Calculated properties

formula & system & method & shortest bond from adsorbate N to surface Ru [Å] & N-H bond length within the adsorbate [Å] & N-N bond length within the adsorbate [Å] \\
\hline
NH2NH adsorbed on Ru(0001) with an O precoverage of 5.9 nm⁻² & 1.02 nm² cell & rev-vdW-DF2 & 2.08 & 1.03 & 1.45 \\